Computed values

Crystal & Space group & Case & Method & Remark & Result \\
\hline
monoclinic Nb4AsP3 & C2, no. 5 & shear strain of +1.5% between the [001] and [010] directions & DFT-LDA & doubtful & density of states within about 0.2 eV of the Fermi level 0.113 states/eV per atom \\
hexagonal Hf2VNbN4 & P-6m2, no. 187 & cell parameters taken from Hf2TaNbN4 & r²SCAN & - & density of states within about 0.2 eV of the Fermi level 0.452 states/eV per atom \\
MnGaAlS4 & - & 2D sheet, uniaxial strain of +4.5% in the sheet plane, transverse to the shortest primitive vector & GGA-PBEsol & - & density of states within about 0.2 eV of the Fermi level 0.240 states/eV per atom; spin polarisation near the Fermi level 20.01 %; largest spin moment on one atom 3.984 μB \\
monoclinic CoNi3GeSi3 & Pm, no. 6 & cell parameters taken from CoPt3GeSi3 & GGA-PBE & - & density of states within about 0.2 eV of the Fermi level 0.410 states/eV per atom \\
VMoSi4 & Cmmm & - & GGA-PBE & - & density of states within about 0.2 eV of the Fermi level 0.358 states/eV per atom \\
layered perovskite Sr2MoO4 & - & -1.2% axial strain in the [110] direction & GGA-PBE & - & density of states within about 0.2 eV of the Fermi level 0.341 states/eV per atom \\
hexagonal Ni4HgGe & P-6m2, no. 187 & - & WC & - & density of states within about 0.2 eV of the Fermi level 0.696 states/eV per atom \\
TaSi3Ge4 & Amm2 & - & GGA-PBE & - & density of states within about 0.2 eV of the Fermi level 0.345 states/eV per atom \\
rutile chromium dioxide & P4_2/mnm, no. 136 & starting from orthorhombic Pnnm & PW91 & - & density of states within about 0.2 eV of the Fermi level 0.212 states/eV per atom; spin polarisation near the Fermi level 100 %; largest spin moment on one atom 2.026 μB \\
tetragonal CoAlCu2 & P4mm, no. 99 & - & GGA-PBEsol & - & density of states within about 0.2 eV of the Fermi level 0.507 states/eV per atom; mean Fermi velocity 3.655 10⁵ m/s; spin polarisation near the Fermi level 10.57 %; largest spin moment on one atom 0.248 μB; Drude plasma energy (mean over directions) 4.432 eV; Drude plasma energy (in the basal plane) 4.716 eV \\
TiMo & Pm-3m & - & GGA-PBEsol & - & density of states within about 0.2 eV of the Fermi level 1.671 states/eV per atom; mean Fermi velocity 4.308 10⁵ m/s \\
tetragonal ZrTiSe4 & I-4m2, no. 119 & - & GGA-PBE & - & density of states within about 0.2 eV of the Fermi level 0.245 states/eV per atom \\
TaNbMo2 & Pmmm & - & DFT-LDA & - & density of states within about 0.2 eV of the Fermi level 0.616 states/eV per atom; mean Fermi velocity 7.257 10⁵ m/s \\
tetragonal BaNi2AsSb & I4mm, no. 107 & +4.5% axial strain in the [001] direction & r²SCAN & - & density of states within about 0.2 eV of the Fermi level 0.690 states/eV per atom \\
hexagonal Fe2Pd & P-6m2, no. 187 & - & r²SCAN & - & density of states within about 0.2 eV of the Fermi level 0.900 states/eV per atom; spin polarisation near the Fermi level -71.42 %; largest spin moment on one atom 3.213 μB \\
hexagonal Cu4AlSi & P-6m2, no. 187 & cell parameters taken from Ni4AlSi & LDA (VWN) & - & density of states within about 0.2 eV of the Fermi level 0.257 states/eV per atom \\
trigonal CoNi2Pd & P3m1, no. 156 & - & GGA-PBE & - & density of states within about 0.2 eV of the Fermi level 1.371 states/eV per atom; mean Fermi velocity 2.450 10⁵ m/s; spin polarisation near the Fermi level -76.52 %; largest spin moment on one atom 1.846 μB \\
BaTaPO2 & P4/mmm & - & DFT-LDA & - & density of states within about 0.2 eV of the Fermi level 0.206 states/eV per atom \\
tetragonal Be2RuPt & P4/mmm, no. 123 & P = 2 GPa & r²SCAN+rVV10 & - & density of states within about 0.2 eV of the Fermi level 0.568 states/eV per atom; mean Fermi velocity 5.195 10⁵ m/s \\
tetragonal Ta2B (ditantalum boride) & I4/mcm, no. 140 & cell parameters taken from Mo2B & revTPSS & - & density of states within about 0.2 eV of the Fermi level 0.433 states/eV per atom \\
tetragonal PbZn4Se5 & I4/mmm, no. 139 & P = 2 GPa & vdW-DF & - & density of states within about 0.2 eV of the Fermi level 0.146 states/eV per atom \\
tetragonal Cr2In & I4/mmm, no. 139 & shear strain of +5.4% between the [100] and [001] directions & LDA+SOC & - & density of states within about 0.2 eV of the Fermi level 0.947 states/eV per atom; mean Fermi velocity 2.654 10⁵ m/s \\
ZrNbO4 & P4/mmm & +2.25% shear strain between [110] and [001] & r²SCAN & - & density of states within about 0.2 eV of the Fermi level 0.737 states/eV per atom \\
cubic Hf3ScN4 & Pm-3m, no. 221 & cell parameters taken from Hf3TiN4 & r²SCAN & - & density of states within about 0.2 eV of the Fermi level 0.240 states/eV per atom \\
Pd3Pt3GeSi2 & P-6 & - & AM05 & - & density of states within about 0.2 eV of the Fermi level 0.204 states/eV per atom \\
tetragonal WReS6 & P4/m, no. 83 & - & GGA-PBE & - & density of states within about 0.2 eV of the Fermi level 0.357 states/eV per atom \\
ReSSe & - & sheet, on the lattice of WSSe & r²SCAN & - & density of states within about 0.2 eV of the Fermi level 0.338 states/eV per atom \\
TiSnSe4 & - & sheet, -1.5% biaxial strain in its plane & GGA-PBE & - & density of states within about 0.2 eV of the Fermi level 0.196 states/eV per atom \\
trigonal Ti3S2Se4 & P3m1, no. 156 & - & GGA-PBE & - & density of states within about 0.2 eV of the Fermi level 0.285 states/eV per atom \\
monoclinic CuSnZn2O4 & C2/m, no. 12 & biaxially strained by +1.5% in the (001) plane, cell otherwise fixed & GGA-PBE & - & density of states within about 0.2 eV of the Fermi level 0.217 states/eV per atom; energy relative to the unstrained cell 2.944 meV/atom; mean in-plane stress, positive in tension 2.539 GPa \\
Cr3Si-type Nb3Si & - & - & GGA-PBEsol & - & density of states within about 0.2 eV of the Fermi level 1.295 states/eV per atom \\
Ti2CoCu & P4/mmm & - & r²SCAN & - & density of states within about 0.2 eV of the Fermi level 1.234 states/eV per atom; mean Fermi velocity 2.436 10⁵ m/s \\